Calculated properties

Within PBEsol, intermetallic Gd<sub>3</sub>Pd<sub>3</sub>Cd<sub>2</sub>Sn [No. 38] is found to have a density of states within about 0.4 eV of the Fermi level of 0.870 states/eV per atom, a spin polarisation near the Fermi level of -24.07 %, a largest spin moment on one atom of 7.027 μB and an energy of mixing from GdPdSn and GdPdCd in the P-62m structure of 7.775 meV/atom.

YZr<sub>4</sub>O<sub>9</sub> (yttrium zirconium oxide) [No. 1] was studied in AM05 (remark: doubtful: the average over energy may be far from the value at the Fermi level itself, and can even change the other way), where its density of states within about 0.4 eV of the Fermi level equals 0.306 states/eV per atom.

Within vdW-DF-C09, V4MoAl [P4/mmm] is found to have a density of states within about 0.4 eV of the Fermi level of 0.977 states/eV per atom.

Within HSE06, tetragonal Co2 Er1 Si2 [I4/mmm, #139] is found to have a density of states within about 0.4 eV of the Fermi level of 0.235 states/eV per atom, a spin polarisation near the Fermi level of 0.74 % and a largest spin moment on one atom of 3.015 μB.

Within rev-vdW-DF2, Pd9Cu2Bi [P4/mmm] is found to have a density of states within about 0.4 eV of the Fermi level of 0.850 states/eV per atom.

Mo<sub>2</sub>SnSe<sub>6</sub> (molybdenum tin selenide) [No. 8] was studied in HSE06, where its density of states within about 0.4 eV of the Fermi level equals 0.182 states/eV per atom.

A zirconium atom occupying a lanthanum lattice site (Zr<sub>La</sub>) in intermetallic MgLaPd<sub>2</sub>Ga [No. 119] (1 in 5) was studied in PBEsol, where its density of states within about 0.4 eV of the Fermi level equals 0.573 states/eV per atom.

Within HSE06+D3(BJ), Zr4SnSe5Te5 [P3m1] is found to have a density of states within about 0.4 eV of the Fermi level of 0.128 states/eV per atom.